First-principles data

(2-1-12)-oriented trigonal LaTiSbO6 surface (space group P312); r²SCAN; E_surf 1.03 J m-2
(100)-oriented triclinic Sm4PdO7 surface (space group P-1); r²SCAN; E_surf 0.97 J m-2
(01-15)-oriented rhombohedral Hg2NiTeO6 surface (space group R-3); r²SCAN; E_surf 0.96 J m-2
(11-26)-oriented rhombohedral LaAg3S3 surface (space group R-3); r²SCAN; E_surf 0.37 J m-2
(111)-oriented tetragonal dinickel silicide surface (space group I4/mmm), spin-unpolarized; r²SCAN; E_surf 1.63 J m-2
(010)-oriented monoclinic ScAl3N4 surface (space group Cm); r²SCAN; E_surf 1.89 J m-2
(101)-oriented tetragonal CuMg2AlSe4 surface (space group I-42m); r2SCAN+rVV10; E_surf 0.66 J m-2
(121)-oriented tetragonal Ir4Al surface (space group I4/m); r²SCAN; E_surf 2.20 J m-2
MnVTe3 (space group P21/m), (10-1) surface; r2SCAN+rVV10; E_surf 0.36 J m-2
(20-1)-oriented monoclinic Ag8PdGa7O16 surface (space group C2/m); r²SCAN (remark: may be polar); E_surf 1.32 J m-2
(012)-oriented orthorhombic Ag3Sb surface (space group Pmmn); r²SCAN; E_surf 0.56 J m-2
(116)-oriented tetragonal KCuSn3 surface (space group I4mm); r²SCAN; E_surf 0.50 J m-2
(01-1)-oriented triclinic Ba8BiRh7F40 surface (space group P-1); r²SCAN (remark: may be polar); E_surf 0.61 J m-2
Ru5Ir (space group P-62m), (11-21) surface; r²SCAN; E_surf 3.15 J m-2
(10-10)-oriented hexagonal BaFe2Al9 surface (space group P6/mmm); r²SCAN; E_surf 1.27 J m-2
(103)-oriented β-K2SO4-type thallous selenate surface; r2SCAN+rVV10; E_surf 0.30 J m-2
(230)-oriented monoclinic Ag2ZnSiSe4 surface (space group Pc); r²SCAN (remark: perhaps lowered by a distortion); E_surf 0.28 J m-2
(110)-oriented tetragonal triiron boride surface (space group I-4); r²SCAN; E_surf 2.34 J m-2
(112)-oriented orthorhombic MnIr4Ga3 surface (space group Pmmm); r²SCAN; E_surf 1.74 J m-2
(012)-oriented orthorhombic Ca2Ga3Si surface (space group Pmm2); r²SCAN; E_surf 0.91 J m-2
CuPt-ordered InGaP2 (space group R3m), (01-15) surface; r²SCAN (remark: may be polar); E_surf 1.00 J m-2
(110)-oriented tetragonal Ir2ZnAl surface (space group P4/mmm); r²SCAN; E_surf 2.35 J m-2
(100)-oriented tetragonal Mo8BrF47 surface (space group I4mm); r2SCAN+rVV10; E_surf 0.05 J m-2
BaLa2O2 (space group I4/mmm), (105) surface; r²SCAN; E_surf 0.48 J m-2